crystal & method & nearest-neighbor distance from adsorbate W to surface W [Å] & closest N(ads)–W(surf) contact [Å] & longest intra-adsorbate C-C bond length [Å] & r$_{max}$(W–N), adsorbate-internal bonds [Å] & r$_{max}$(C–N), adsorbate-internal bonds [Å] \\
\hline
W((CH3)3CN)2(N(CH3)2)2 adsorbed on W(110) & rev-vdW-DF2 & 2.67 & 1.98 & 1.54 & 2.47 & 1.49 \\